Simulation summary

According to PBEsol, Y6MnSn2(10-10) in P-62m, #189 (film 20.9 angstroms in thickness) has a surface formation energy of 1.1 J/m2.

At the vdW-DF3-opt2 level, a sheet of CuBiSeTe shows a CBM depth below vacuum of 4.9 eV.

According to vdW-DF-cx, a bismuth substitutional on selenium (Bi_Se) (site 1 of 2) in ordered Sn0.2Ge0.8Se0.4Te0.6 in R3m, #160 (on 1 of 8 sublattice sites) (remark: doubtful: it includes the strain energy of another functional's geometry) has a substitutional energy of 1.1 eV.

According to r2SCAN+SOC, a neutral silicon monovacancy (V_Si) in CaPdAlSi2 in I-4m2, #119 (45-site supercell, all Δμ = 0 relative to the elemental phases) (remark: doubtful: it includes the strain energy of another functional's geometry) has a formation energy of 1.3 eV.

According to PBEsol, a gallium substitutional on cadmium (Ga_Cd) in double perovskite Ba2CdWO6 (on 1 of 4 sublattice sites) (remark: doubtful) has a total magnetization of the cell of 0.259 μ_B and a maximum atom-resolved spin moment of 0.038 μ_B.

At the BEEF-vdW level, PdNi2AuIn6 in Pm, #6 shows a calculated VBM–CBM gap of 0.0 eV.

According to r2SCAN, NbTi2SiC4(11-20) in P3m1, #156 (film 6.5 angstroms in thickness) has a work function Φ of 3.5 eV.

According to optB88-vdW, a bismuth substitutional on antimony (Bi_Sb) in Sr2ScSbO6 in C2/m, #12 (on 1 of 4 sublattice sites) (remark: doubtful: it includes the strain energy of another functional's geometry) has a substitutional energy of 2.9 eV.

At the PBEsol level, a (110)-oriented film of HfTa2Mn3 (≈9-Å-thick layer) shows a calculated VBM–CBM gap of 0.0 eV.

At the HSE06 level, the (11-20) surface of KIrS2 in R3m (9.2 Å film) shows a CBM depth below vacuum of 2.7 eV.

According to PBEsol, the (110) surface of Y3AuZn2 in P4/mmm (10.0 Å film) has a DOS within ~0.2 eV of EF of 0.832 states/eV per atom.

According to PBEsol, HfZr2Co4Si4 in Imm2 has a DOS within ~0.4 eV of EF of 0.684 states/eV per atom and an energy of mixing ΔE_mix (reference states: Hf3Co4Si4 and Zr3Co4Si4, both in space group Immm) of -7.316 meV per atom.